First-principles data

According to DFT (r2SCAN), Ba2GaTaO6 (space group Fm-3m) has an ε_elec from r2SCAN of 4.49.